## the gas-phase ion-pair formation e⁻ + NiHI → NiH⁺ + I⁻ + e⁻
r²SCAN-D4//ωB97X-D3(BJ) results
remark: not checked against measurements; an electronic state is unsure
minimum energy thermochemically required for the reaction at 0 K: 8.12 eV